compound; system; functional; remark; result
clean W(110) surface; "triisobutylaluminium adsorbed on a full inhibitor layer of (dimethylamino)trimethylsilane (bound by SiMe3(NMe2) → SiC5H14N* + ½ H2; 2.0 per nm²), less one molecule per cell,, slab cell with a surface area of 1.48 nm²"; optB88-vdW//r2SCAN+rVV10; not checked against measurements; adsorption energy for molecular (undissociated) adsorption, negative if favourable -1.88 eV
bare Cu(111); "tricarbonyl(trimethylenemethane)ruthenium adsorbed on a full inhibitor layer of octylphosphonic acid (bound by OctPO3H2 → PC8H18O3* + ½ H2; 5.4 per nm²), less one molecule per cell,, 1.48 nm² cell"; optB88-vdW//r2SCAN+rVV10; "not checked against measurements; the reference layer relaxed to a lower form"; adsorption energy for molecular (undissociated) adsorption, negative if favourable -0.52 eV
amorphous HfO2 with 6.7 OH per 100 Å² of surface; "reaction O-H* + Hf(NMe2)4 → O-Hf(NMe2)3* + HNMe2 (Hf(NMe2)4 = tetrakis(dimethylamido)hafnium) at a full inhibitor layer of butyltrihydroxysilane (bound by Si(nBu)(OH)3 + OH* → SiC4H11O3* + H2O; 4.2 per nm²), 10 Pa gas pressure, 1.19 nm² cell"; transition-state theory on ωB97M-V//r2SCAN+rVV10; "not checked against measurements; from a constrained structure, not a true saddle; one patch of a glass that a learned potential made; other bonds change too; the reference layer relaxed to a lower form; with estimated vibrations"; common logarithm of the forward reaction rate coefficient (per second, from the adsorbed state) at 250 °C -44.6
O-terminated TiN(111) with 1 ML O on the sites of the next N layer and H on 1/3 of the O atoms; "reaction O-H* + Zr(NMe2)4 → O-Zr(NMe2)3* + HNMe2 (with further changes of bonds; Zr(NMe2)4 = tetrakis(dimethylamido)zirconium), 10 Pa gas pressure, 0.93 nm² cell"; transition-state theory on optB88-vdW//r2SCAN+rVV10; "r2SCAN+rVV10 missed its lab check on sticking probabilities; a lower, reacted state exists; an upper limit; no saddle was found"; base-10 logarithm of the reactive sticking coefficient, 250 °C 0.0
clean Ru(0001) surface; reaction Ir(acac)3 → Ir(acac)2* + acac* (Ir(acac)3 = tris(acetylacetonato)iridium), slab cell with a surface area of 1.57 nm²; optB88-vdW//r2SCAN+rVV10; not checked against measurements; reaction energy from the separated reactants to the adsorbed products, with the surface annealed -3.40 eV
(101) face of α-cristobalite (SiO2) bearing 4.9 silicon–hydrogen bonds per square nanometer; Mo(CO)6 adsorbed, slab cell with a surface area of 1.63 nm²; transition-state theory on ωB97M-V//r2SCAN+rVV10; not checked against measurements; decadic logarithm of the molecular desorption rate constant in s⁻¹ at 150 °C 12.5
hydroxylated h-La2O3(0001) with 10.0 OH nm⁻²; "reaction C6H6N* + H* → aniline at a full inhibitor layer of aniline (bound by aniline + OH* → C6H6N* + H2O; 3.3 per nm²), slab cell with a surface area of 1.20 nm²"; optB88-vdW//r2SCAN+rVV10; "r2SCAN+rVV10 missed its lab check on layers' densities and losses; the slab has a lower form; the surface has many forms, and lower ones may exist"; "activation barrier 0.71 eV; reaction energy with products adsorbed 0.36 eV"
non-crystalline Si3N4 with areal densities of 4.3 F and 4.3 NH per square nanometre; reaction N-H* + Ru(PhEt)(Et-chd) → N-Ru(Et-chd)(PhEt·H)* (Ru(PhEt)(Et-chd) = (1-ethyl-1,4-cyclohexadiene)(ethylbenzene)ruthenium), 10 Pa gas pressure, 1.16 nm² cell; transition-state theory on HSE06-D3(BJ)//r2SCAN+rVV10; "r2SCAN+rVV10 missed its lab check on sticking probabilities; a higher saddle may lie on the way; a lower path may exist; crowded by its periodic images; its edge-sharing tetrahedra may be unusually reactive; one patch of a glass that a learned potential made; the product can fall back, so it assumes a further step that takes 1 s; the slab has a lower form; with estimated vibrations"; "log10(r_net / s⁻¹) per site at 150 °C, competing reactions neglected -17.6; log10(r_net / s⁻¹) per site at 250 °C, competing reactions neglected -15.1; log10(r_net / s⁻¹) per site at 350 °C, competing reactions neglected -15.1; log10(r_net / s⁻¹) per site at 450 °C, competing reactions neglected -15.2"
amorphous TiO2 substrate (OH density 4.1/nm²) after the tetrakis(dimethylamino)molybdenum precursor chemisorbs on O-H* and loses one ligand as dimethylamine to leave O-Mo(NMe2)3*; H2 adsorbed, slab cell with a surface area of 1.46 nm²; HSE06-D3(BJ)//r2SCAN+rVV10; "not checked against measurements; one patch of a glass that a learned potential made; the precursor's own reaction is doubtful"; adsorption energy for molecular (undissociated) adsorption, negative if favourable -0.07 eV
amorphous Al2O3 with 7.2 OH per 100 Å² of surface; "MoO2Cl2 adsorbed on a full inhibitor layer of (dimethylamino)dimethyl(octyl)silane (bound by SiMe2(nOct)(NMe2) + H* → SiC10H23* + C2H7N; 2.7 per nm²), less one molecule per cell,, 10 Pa gas pressure, 1.11 nm² cell"; transition-state theory on optB88-vdW//r2SCAN+rVV10; "not checked against measurements; it binds more strongly between the inhibitors; one patch of a glass that a learned potential made; rates may be too high at low temperature; the slab has a lower form; with estimated vibrations"; log10 θeq of the intact molecule at 400 °C, neglecting reactions -8.4
OH-terminated disordered RuO2 layer on Ru(0001) at 3.8 OH/nm², modelling native ruthenium oxide; "reaction Mo(NMe2)4 → C8H23MoN4* + H* (by C-H scission; Mo(NMe2)4 = tetrakis(dimethylamido)molybdenum), slab cell with a surface area of 1.57 nm²"; r2SCAN+rVV10; "this method missed its lab check on barriers; includes a change of the surface's moments; includes a rearrangement of the surface; one patch of a glass that a learned potential made"; activation barrier relative to the adsorbed state 0.73 eV
(0001)-oriented AlN (uppermost Al sites ¾ NH2, ¼ NH3) with N-bound MoO2Br left by HBr elimination between MoO2Br2 and a surface N-H group; reaction MoO2Br* + H2 → MoHOBr(OH)*, 10 Pa gas pressure, 1.00 nm² cell; transition-state theory on optB88-vdW//r2SCAN+rVV10; "not checked against measurements; the adsorbed and transition states count from slightly different forms of the surface; the polar slab has an unscreened field; the precursor's own reaction is doubtful; the product can fall back, so it assumes a further step that takes 1 s; the reference surface relaxed to a lower form; with estimated vibrations"; "log10(r_net / s⁻¹) per site at 150 °C, competing reactions neglected -21.2; log10(r_net / s⁻¹) per site at 250 °C, competing reactions neglected -19.1; log10(r_net / s⁻¹) per site at 350 °C, competing reactions neglected -17.7; log10(r_net / s⁻¹) per site at 450 °C, competing reactions neglected -16.6"
pristine W-terminated WC(0001) surface; RuO4 adsorbed, slab cell with a surface area of 0.88 nm²; r2SCAN+rVV10; "a bond of the adsorbed molecule is much longer than in the gas; a lower, reacted state exists"; "difference in cell dipole moment, after minus before adsorption (positive if its positive end points outward) 0.03 e Å; ΔΦ -0.08 eV; adsorption-energy ZPE correction -0.01 eV"
hydroxylated monoclinic ZrO2(-111), with 4.5 bridging OH per nm², carrying the product of Mo(PhEt)2 → Mo(PhEt)* + PhEt; reaction Mo(PhEt)* + H2 → MoH(PhEt·H)*, slab cell with a surface area of 1.33 nm²; ωB97M-V//r2SCAN+rVV10; "not checked against measurements; the path runs on past a lower product; the precursor's own reaction is doubtful"; reaction energy to the adsorbed products, relative to the separated reactants -0.50 eV